Cs2Ag2TiS4 (C222) | PET-MAD-S 1.6 (machine-learned potential) | energy of formation -1.2 eV/atom
AlSc2In2N5 (Imm2) | r²SCAN | energy of formation -1.0 eV/atom
GaAl2Sb3 (P31m) | PET-MAD-S 1.6 (machine-learned potential) | energy of formation -0.2 eV/atom
Y4CS2 (Cmmm) | r²SCAN+SOC | energy of formation -1.6 eV/atom
CaLaAuIn (F-43m) | SCAN | energy of formation -0.8 eV/atom
Sr2SiO4 (P21/m) | PBEsol+D3(BJ) (remark: doubtful: it includes the strain energy of another functional's geometry) | energy of formation -3.1 eV/atom; vs lab value: Sr2SiO4 (phase not stated): formation enthalpy = -2304.5 kJ/mol (298 K)
YPdZn2Al (Imm2) | BEEF-vdW | energy of formation -0.5 eV/atom
Hg5S4Te (R3m) | HSE06 (remark: doubtful: it includes the strain energy of another functional's geometry) | energy of formation -0.2 eV/atom